Compound	Space group	Theory	Bulk elastic modulus [GPa]
LaYRh<sub>6</sub>Ga<sub>4</sub>	No. 191	PET-OMat-S (machine-learned potential)	141
In2GaSb3	I-4m2	PET-OMat-S (machine-learned potential)	37
ordered ZnS<sub>0.5</sub>Te<sub>0.5</sub>	No. 160	Stillinger-Weber (force field)	95
PtPd<sub>2</sub>Co<sub>3</sub>Si<sub>3</sub>	No. 38	MACE-MPA-0 (machine-learned potential)	195